Simulation summary

Crystal, Space group, System, Theory, Remark, Result
Ta, Im-3m, "Si on Ta's site at the 1/2⟨111⟩ screw dislocation, Burgers vector 1/2⟨111⟩, line along ⟨111⟩, one defect per 8.5 Å of line", RPBE on PBEsol geometries, the same calculation in r2SCAN missed its lab check, binding energy to the dislocation (positive if they attract) 0.51 eV
GaN, P63mc, "Fe on Ga's site at the threading mixed (a+c) dislocation, Burgers vector 1/3⟨11-23⟩, line along [0001], glide plane (1-100), lowest core structure found, one defect per 10.4 Å of line", r²SCAN, this method missed its lab check in Si; may not be converged with the cell's size, "binding energy to the dislocation (positive if they attract, charge 0) 0.86 eV; binding energy to the dislocation (positive if they attract, charge +1) 1.66 eV"